Computed values

wurtzite AlN, Sn-for-Al substitution, charge 0, spin 1/2, about Cs symmetry, nucleus: N with 3 Al at 1.85 to 1.88 Å and 1 Sn at 2.16 Å, 2.16 Å from the atom with the most spin, mean of 3 alike | PBEsol on HSE06 geometries (remark: this charge is never the stable one) | ¹⁴N isotropic hyperfine coupling constant: 64.4 MHz | ¹⁴N dipolar HFCC A_dip (A∥ = A_iso + 2A_dip): 6.38 MHz | CQ(¹⁴N): 1.17 MHz | ∫(ρ↑ − ρ↓) dV over the atom's Voronoi cell: 0.141 electrons
h-BN [P6_3/mmc], Mg-for-B substitution adjacent to an O-for-N substitution, at the measured lattice, charge +1, spin 1/2, about Cs symmetry, nucleus: N with 2 B at 1.42 to 1.43 Å and 1 Mg at 1.95 Å, with the most spin, mean of 2 alike | hybrid DFT (HSE06) | ¹⁴N isotropic hyperfine coupling constant: 43.3 MHz | ¹⁴N dipolar HFCC A_dip (A∥ = A_iso + 2A_dip): 21.3 MHz | CQ(¹⁴N): 1.99 MHz | quadrupole asymmetry parameter: 0.59 | ∫(ρ↑ − ρ↓) dV over the atom's Voronoi cell: 0.407 electrons | s-projected spin magnetization within the atom's PAW sphere: 0.021 electrons